Within PBEsol, NiAgZn4 [C2/m] is found to have a bulk modulus of 120 GPa.
An isolated sheet of NbPtS2Se2 [Pm] (1 monolayer) was studied in HSE06+D3(BJ), where its electronic density of states near the Fermi level (within about 0.2 eV) equals 0.416 states/eV per atom.
Within OFR2, Zr6C3N2 [C2/m] is found to have an electronic density of states near the Fermi level (within about 0.4 eV) of 0.306 states/eV per atom.
Experiment gives ZnSiAs2 (I-42d) a band gap of 1.7 eV (chalcopyrite, 298 K). Within r²SCAN+rVV10, chalcopyrite ZnSiAs2 is found to have a calculated maximum bandgap in the neighbourhood of the Fermi energy of 1.379 eV and a calculated energy gap between occupied and unoccupied states of 1.379 eV.
A neutral P antisite on the As site in a sheet of AsP5 (As-rich case, periodic cell with 30 atoms) was studied in LAK (remark: doubtful: it includes the strain energy of another functional's geometry), where its defect formation enthalpy ΔHf equals -0.33 eV.
Ta2PdC [R-3m] was studied in GAM, where its electronic density of states near the Fermi level (within about 0.4 eV) equals 0.558 states/eV per atom.
A neutral missing Mo atom (site 6 of 6) in HfVMo14 [Cmmm] (supercell size: 32 atoms) was studied in HSE06, where its electronic density of states near the Fermi level (within about 0.4 eV) equals 0.492 states/eV per atom.
The (001) surface of KHfO3 [C2/c] (slab thickness = 8.3 Å) was studied in PBEsol, where its IP equals 5.25 eV.
Within GAM, the (10-10) surface of Mn2Co3Ge [P-3m1] (slab thickness = 10.4 Å) is found to have an electronic density of states near the Fermi level (within about 0.2 eV) of 0.862 states/eV per atom, a spin polarization around the Fermi energy of -27.63 % and a maximum atom-resolved spin moment of 3.871 μ_B.
The (100) surface of AgCuTeO [P4/nmm] (5.6 Å film) was studied in MACE-MPA-0 (machine-learned potential), where its γ_surf equals 0.32 J/m2.
Within r²SCAN+rVV10, a neutral missing Sr atom in Sr2MoAlO6 [Fm-3m] (vs. pure elements, 40 atoms/cell) (remark: doubtful: it includes the strain energy of another functional's geometry) is found to have a defect formation enthalpy ΔHf of 4.99 eV.
The (100) surface of In3GaP4 [I-42m] (5.8 Å film) was studied in HSE06, where its mean nearest-neighbour (NN) spacing equals 2.451 Å, its z_max − z_min of the slab's atomic positions equals 5.569 Å and its minimum atomic pair distance r_min equals 2.241 Å.
Cu2HfS3 [P21/m] was studied in PBEsol, where its formation energy equals -0.92 eV per atom.
Neutral interstitial N in Ni8Cu3 [C2/m] (supercell size: 33 atoms) was studied in N12, where its electronic density of states near the Fermi level (within about 0.4 eV) equals 1.367 states/eV per atom, its spin polarization around the Fermi energy equals -30.75 %, its total magnetic moment per cell equals 6.997 μ_B and its maximum atom-resolved spin moment equals 0.487 μ_B.
Within LDA, the (100) surface of MnAu3 [I4/mmm] (slab thickness = 6.0 Å) is found to have a vacuum work function of 4.89 eV.
Within HSE06, In-site Sn (next to 1 As and 3 Sb) in InAlAsSb [P3m1] (1 of 8 replaced) is found to have a calculated maximum bandgap in the neighbourhood of the Fermi energy of 0.479 eV and a calculated energy gap between occupied and unoccupied states of 0.000 eV.